tetragonal In3P2Sb (#119), (100) slab, 6.5 Å thick by GGA-PBEsol → avg. NN distance rNN 2.594 Å, distance between the top and bottom atomic planes of the slab 5.181 Å, shortest interatomic distance d_min 2.541 Å
tetragonal Al5CuMoTa (#123), tin-for-aluminum substitution (next to 6 Al, 2 Cu, 2 Mo and 2 Ta), sublattice concentration 1/20 by GGA-PBEsol → N(E) within ~0.4 eV of EF 0.310 states/eV per atom
rhombohedral Al4NiRu (#166), cobalt-for-ruthenium substitution, sublattice concentration 1/4 by GGA-PBE (remark: doubtful: it includes the strain energy of another functional's geometry) → energy of substitution 0.21 eV
orthorhombic CdZn3Te2Se2 (#35) by optB88-vdW → directionally averaged hole effective mass (harmonic mean) 0.172 m0